First-principles data

Task: estimate the RPBE on rescaled PBEsol geometries result for the close-packed A-type step (square microfacet) on the Ti-terminated (111) surface of titanium(III) nitride in Fm3̄m, No. 225 (unreconstructed, one layer high, from the vicinal (113) surface with terraces 4.3 Å wide, second lowest-energy edge termination in PBEsol at midway chemical potentials, whose least coordinated atom is Ti with 3 neighbours, with 0.33 more N atoms per period than the crystal and its terraces would have) (remark: the same calculation in r2SCAN+rVV10 missed its lab check; the unreconstructed terrace may be unstable against steps).
Answer: step-edge formation energy per repeat (Δμ at the centre of the window between the elemental limits) -432 meV, step energy per unit length at chemical potentials midway between the pure-element limits -142.7 meV/Å, E_step per period (Ti-rich, μ_Ti = μ of pure Ti) 80 meV and E_step per period (N-rich, μ_N = μ of pure N) -943 meV

Task: estimate the LDA on rescaled PBEsol geometries result for the close-packed B-type step (triangular microfacet) on the (111) surface of platinum in Fm3̄m, No. 225 (unreconstructed, one layer high, from the vicinal (553) surface with terraces 10.4 Å wide) (remark: the same calculation in r2SCAN+rVV10 missed its lab check).
Answer: energy to form one repeat length of step edge 354 meV and step formation energy β per unit length 128.2 meV/Å

Q: What does RPBE on rescaled PBEsol geometries give for the step edge parallel to [011] between (100) terraces of nickel in Fm3̄m, No. 225 (unreconstructed, one layer high, from the vicinal (3 -1 1) surface with terraces 3.7 Å wide) (remark: the same calculation in r2SCAN+rVV10 missed its lab check)?
A: The energy to form one repeat length of step edge is 164 meV and the step formation energy β per unit length is 65.4 meV/Å.